* ordered SnSe<sub>0.5</sub>S<sub>0.5</sub> in Pmc2<sub>1</sub>, No. 26, temperature: 600, bands: hse06, carriers: electrons, doping: 19: AMSET without the carriers' screening of phonons (r2SCAN's bands fitted to HSE06's, with spin-orbit coupling) Seebeck coefficient calculated with AMSET at 600 K and an electron concentration of 10¹⁹ cm⁻³ -272 μV K⁻¹, maximum n-type power factor at 600 K (AMSET) 16.6 μW/(cm K²), n-type PF_max at 600 K (AMSET, best axis) 45.6 μW/(cm K²), ratio of the maximum n-type power factor along the best axis to the worst-axis power factor at the same carrier concentration (AMSET, 600 K) 4.7, zT_max (n-type, 600 K, assumed κ<sub>lat</sub>) 0.49
* AlCuTe<sub>4</sub>Zn<sub>2</sub> in I-42m, No. 121: AMSET without the carriers' screening of phonons (r2SCAN's bands fitted to HSE06's, with spin-orbit coupling) Seebeck coefficient calculated with AMSET at 600 K and an electron concentration of 10¹⁹ cm⁻³ -222 μV K⁻¹, intrinsic electron–polar-phonon scattering rate at 600 K 37.2 per ps
* BeCu<sub>2</sub>GeS<sub>4</sub> in I-4, No. 82, temperature: 600, bands: hse06, carriers: electrons, doping: 19: AMSET without the carriers' screening of phonons (r2SCAN's bands fitted to HSE06's, with spin-orbit coupling) Seebeck coefficient calculated with AMSET at 600 K and an electron concentration of 10¹⁹ cm⁻³ -351 μV K⁻¹, maximum n-type power factor at 600 K (AMSET) 11.0 μW/(cm K²), n-type PF_max at 600 K (AMSET, best axis) 12.7 μW/(cm K²), ratio of the maximum n-type power factor along the best axis to the worst-axis power factor at the same carrier concentration (AMSET, 600 K) 1.7, zT_max (n-type, 600 K, assumed κ<sub>lat</sub>) 0.52
* Sb2OSe2 in C2/m: AMSET without the carriers' screening of phonons (r2SCAN's bands fitted to HSE06's, with spin-orbit coupling) Seebeck coefficient calculated with AMSET at 600 K and an electron concentration of 10¹⁹ cm⁻³ -422 μV K⁻¹, intrinsic electron–polar-phonon scattering rate at 600 K 255.7 per ps
* Mg<sub>2</sub>S<sub>3</sub>Zn in Cmc2<sub>1</sub>, No. 36, temperature: 600, bands: hse06, carriers: electrons, doping: 19: AMSET without the carriers' screening of phonons (r2SCAN's bands fitted to HSE06's, with spin-orbit coupling) Seebeck coefficient calculated with AMSET at 600 K and an electron concentration of 10¹⁹ cm⁻³ -210 μV K⁻¹, maximum n-type power factor at 600 K (AMSET) 2.9 μW/(cm K²), n-type PF_max at 600 K (AMSET, best axis) 3.1 μW/(cm K²), ratio of the maximum n-type power factor along the best axis to the worst-axis power factor at the same carrier concentration (AMSET, 600 K) 1.1, zT_max (n-type, 600 K, assumed κ<sub>lat</sub>) 0.15
* Ga<sub>4</sub>GeSb<sub>2</sub>Te in I-42m, No. 121: AMSET without the carriers' screening of phonons (r2SCAN's bands fitted to HSE06's, with spin-orbit coupling) Seebeck coefficient calculated with AMSET at 600 K and an electron concentration of 10¹⁹ cm⁻³ -240 μV K⁻¹, intrinsic electron–polar-phonon scattering rate at 600 K 13.6 per ps, Fröhlich scattering fraction for electrons in the impurity-free crystal at 600 K 77 %
* CdInSbTe in R3m, No. 160: AMSET without the carriers' screening of phonons (r2SCAN's bands fitted to HSE06's, with spin-orbit coupling) Seebeck coefficient calculated with AMSET at 600 K and an electron concentration of 10¹⁹ cm⁻³ -82 μV K⁻¹, intrinsic electron–polar-phonon scattering rate at 600 K 18.8 per ps, Fröhlich scattering fraction for electrons in the impurity-free crystal at 600 K 93 %, electron conductivity σ<sub>n</sub> at 600 K (10¹⁹ electrons/cm³, AMSET) 865 S/cm
* Bi2Se2S in R-3m: AMSET without the carriers' screening of phonons (r2SCAN's bands fitted to HSE06's, with spin-orbit coupling) Seebeck coefficient calculated with AMSET at 600 K and an electron concentration of 10¹⁹ cm⁻³ -202 μV K⁻¹, intrinsic electron–polar-phonon scattering rate at 600 K 106.0 per ps, Fröhlich scattering fraction for electrons in the impurity-free crystal at 600 K 94 %, electron conductivity σ<sub>n</sub> at 600 K (10¹⁹ electrons/cm³, AMSET) 102 S/cm
* AgCsTe<sub>2</sub> in C2/m, No. 12: AMSET without the carriers' screening of phonons (r2SCAN's bands fitted to HSE06's, with spin-orbit coupling) Seebeck coefficient calculated with AMSET at 600 K and an electron concentration of 10¹⁹ cm⁻³ -432 μV K⁻¹, intrinsic electron–polar-phonon scattering rate at 600 K 170.8 per ps, Fröhlich scattering fraction for electrons in the impurity-free crystal at 600 K 90 %, electron conductivity σ<sub>n</sub> at 600 K (10¹⁹ electrons/cm³, AMSET) 27 S/cm
* ordered MgSe<sub>0.2</sub>S<sub>0.8</sub> in I4/m, No. 87, temperature: 600, bands: hse06, carriers: electrons, doping: 19: AMSET without the carriers' screening of phonons (r2SCAN's bands fitted to HSE06's, with spin-orbit coupling) Seebeck coefficient calculated with AMSET at 600 K and an electron concentration of 10¹⁹ cm⁻³ -320 μV K⁻¹, maximum n-type power factor at 600 K (AMSET) 7.3 μW/(cm K²), n-type PF_max at 600 K (AMSET, best axis) 7.3 μW/(cm K²), ratio of the maximum n-type power factor along the best axis to the worst-axis power factor at the same carrier concentration (AMSET, 600 K) 1.0, zT_max (n-type, 600 K, assumed κ<sub>lat</sub>) 0.31
* chalcopyrite CuGaTe<sub>2</sub>, temperature: 600, carriers: electrons, doping: 19: AMSET, without screening, in r2SCAN with spin-orbit coupling Seebeck coefficient calculated with AMSET at 600 K and an electron concentration of 10¹⁹ cm⁻³ -210 μV K⁻¹
* Bi<sub>3</sub>InTe<sub>6</sub> in R3m, No. 160: AMSET without the carriers' screening of phonons (r2SCAN's bands fitted to HSE06's, with spin-orbit coupling) Seebeck coefficient calculated with AMSET at 600 K and an electron concentration of 10¹⁹ cm⁻³ -155 μV K⁻¹, intrinsic electron–polar-phonon scattering rate at 600 K 74.6 per ps